First-principles data

TiGaIn₃Fe₆MnO₁₈ (#34); r2SCAN+U; bulk modulus K 187 GPa